Within r²SCAN, HfZr3Pb2As2 [P3m1] is found to have an enthalpy of formation of -0.76 eV/atom.
Within r²SCAN, Pd3Au3In2 [Pmmm] (ε_[001] = -0.5%, uniaxial) (remark: doubtful: the k-mesh, or the interpolation on it, may be too coarse) is found to have a N(E) within ~0.2 eV of EF of 0.360 states/eV per atom.
Within GGA-PBEsol, YZn2Ga2 [P4/nmm] is found to have a cell volume per atom of 17.6 Å^3/atom.
Co2O3 [Ia-3] (in the unit cell of Mn2O3) was studied in OFR2 (remark: doubtful: the cell isn't fully relaxed), where its magnetization M equals 0.60 μ_B/atom.